Q: What does HSE06-D3(BJ)//r2SCAN+rVV10 give for the reaction Co(Me2amd)* + Cl* → Co vacancy + CoCl(Me2amd)(g) (Me2amd = N,N'-dimethylacetamidinate) at a top Co atom (originally bonded to 5 Cl) on CoCl2(10-14) surface (1.49 nm² cell) (remark: not checked against measurements; another spin state is close in energy)?
A: The etch product desorption energy is 2.87 eV.

Task: estimate the ωB97M-V//r2SCAN+rVV10 result for the reaction Hf(C2H5)3* + F* → Hf vacancy + HfF(C2H5)3(g) at a top Hf atom (originally bonded to 6 F) on HfF4(100) surface (1.52 nm² cell) (remark: not checked against measurements).
Answer: etch product desorption energy 3.10 eV

Q: What does ωB97M-V//r2SCAN+rVV10 give for the reaction Zn(CO)* + 2 F* → Zn vacancy + ZnF2(CO)(g) at a top Zn atom (originally bonded to 5 F) on ZnF2(110) surface (1.65 nm² cell) (remark: not checked against measurements)?
A: The etch product desorption energy is 4.20 eV.

Q: What does RPBE//r2SCAN+rVV10 give for the reaction Hf(NMe2)2* + 2 F* → Hf vacancy + HfF2(NMe2)2(g) at a top Hf atom (originally bonded to 6 F) on amorphous HfF4 (1.39 nm² cell) (remark: not checked against measurements; one site of one small amorphous model)?
A: The etch product desorption energy is 0.21 eV.

Task: estimate the RPBE//r2SCAN+rVV10 result for the reaction Ga(acac)* + 2 F* → Ga vacancy + GaF2(acac)(g) at a top Ga atom (originally bonded to 6 F) on GaF3(01-12) at its sixfold site (2.01 nm² cell) (remark: not checked against measurements).
Answer: etch product desorption energy 1.50 eV

Q: What does HSE06-D3(BJ)//r2SCAN+rVV10 give for the reaction Al(HCOO)* + 2 F* → Al vacancy + AlF2(HCOO)(g) at a top Al atom (originally bonded to 5 F) on amorphous AlF3 (1.39 nm² cell) (remark: not checked against measurements; one site of one small amorphous model)?
A: The etch product desorption energy is 4.05 eV.

Q: What does RPBE//r2SCAN+rVV10 give for the reaction Hf(PMe3)* + 4 F* → Hf vacancy + HfF4(PMe3)(g) at a top Hf atom (originally bonded to 5 F and 1 O) on amorphous HfO2 with 6.7 F per nm² (1.19 nm² cell) (remark: not checked against measurements; a state may be metastable; one patch of a glass that a learned potential made; the surface is metastable, as it has a lower form)?
A: The etch product desorption energy is 0.98 eV.

Q: What does r2SCAN+rVV10 give for the reaction Sn(CH3)* + 3 F* → Sn vacancy + SnF3(CH3)(g) at a top Sn atom (originally bonded to 6 F) on SnF4(001) surface (1.65 nm² cell) (remark: not checked against measurements)?
A: The etch product desorption energy is 4.70 eV.

Task: estimate the RPBE//r2SCAN+rVV10 result for the reaction Zn(hfac)2* → Zn vacancy + Zn(hfac)2(g) at a top Zn atom (originally bonded to 4 F and 1 O) on fluorinated wurtzite ZnO(10-10) with 11.9 F/nm² (1.34 nm² cell) (remark: not checked against measurements; a structure isn't fully relaxed; the surface is metastable, as it has a lower form).
Answer: etch product desorption energy -1.52 eV

Task: estimate the r2SCAN+rVV10 result for the reaction La(CO)* + 3 Cl* → La vacancy + LaCl3(CO)(g) at a top La atom (originally bonded to 8 Cl) on LaCl3(10-10) surface (1.96 nm² cell) (remark: not checked against measurements).
Answer: etch product desorption energy 4.93 eV

Q: What does RPBE//r2SCAN+rVV10 give for the reaction Ga(PMe3)* + 3 F* → Ga vacancy + GaF3(PMe3)(g) at a top Ga atom (originally bonded to 3 F and 2 O) on fluorinated β-phase Ga2O3(010) with 11.6 F per square nanometre (1.37 nm² cell) (remark: not checked against measurements; the surface is metastable, as it has a lower form)?
A: The etch product desorption energy is 2.17 eV.

Task: estimate the r2SCAN+rVV10 result for the reaction RhCl2(PMe3)* → RhCl2(PMe3)(g) at the added Rh atom (originally bonded to 3 Rh) on Rh(111) surface with an adatom (1.55 nm² cell) (remark: not checked against measurements; a state may be metastable; its electronic state is in doubt; r2SCAN+rVV10's magnetism here may be an artefact).
Answer: etch product desorption energy 4.05 eV

Q: What does r2SCAN+rVV10 give for the reaction InCl3(NMe3)* + 3 H* (on O) → In vacancy holding 3 H + InCl3(NMe3)(g) at a top In atom (originally bonded to 5 O) on adsorbate-free In2O3(111) (bixbyite) (1.78 nm² cell) (remark: not checked against measurements; a state may be metastable; the last uptake includes an O atom's return to its site)?
A: The etch product desorption energy is 2.56 eV.

Q: What does r2SCAN+rVV10 give for the reaction Al(hfac)2* + F* → Al vacancy + AlF(hfac)2(g) at a top Al atom (originally bonded to 2 O and 2 F) on a-Al2O3 with 7.2 F/nm² (1.11 nm² cell) (remark: not checked against measurements; a state may be metastable; crowded by its periodic images; one patch of a glass that a learned potential made; the surface is metastable, as it has a lower form)?
A: The etch product desorption energy is 3.04 eV.

Task: estimate the rev-vdW-DF2//r2SCAN+rVV10 result for the reaction Cu(tfac)2* → Cu(tfac)2(g) (tfac = trifluoroacetylacetonate) at the added Cu atom (originally bonded to 3 Cu) on Cu(111) surface with an adatom (1.37 nm² cell) (remark: not checked against measurements; a state may be metastable; crowded by its periodic images).
Answer: etch product desorption energy 1.34 eV

Task: estimate the RPBE//r2SCAN+rVV10 result for the reaction Ni(NMe3)* + 2 Cl* → Ni vacancy + NiCl2(NMe3)(g) at a top Ni atom (originally bonded to 5 Cl) on NiCl2(10-14) (1.44 nm² cell) (remark: not checked against measurements).
Answer: etch product desorption energy 0.91 eV